ordered Mg0.75Cd0.25O (Pmn2_1), Ga_Cd, 1 out of 4 by r2SCAN+D3(BJ)-ATM (remark: doubtful: it includes the strain energy of another functional's geometry) -> ΔE_sub -0.4 eV
P (Amm2), Vac_P^0 (site 4 of 4), relative to the pure elements, supercell of 24 atoms by DFT (LDA) (remark: doubtful: it includes the strain energy of another functional's geometry) -> E_form 1.8 eV
Ta3MoGa2C2 (P3m1) by PET-MAD-S 1.6 (machine-learned potential) -> Hill-averaged shear modulus GH 86.16 GPa, Young's modulus (Voigt–Reuss–Hill average) 221.7 GPa, second-order elastic constant C11 261.0 GPa, second-order elastic constant C12 119.1 GPa, second-order elastic constant C13 128.6 GPa, second-order elastic constant C33 284.6 GPa
SrCuZn3 (Cmcm), (100) surface, 9.0 Å film by HSEsol -> WF 3.5 eV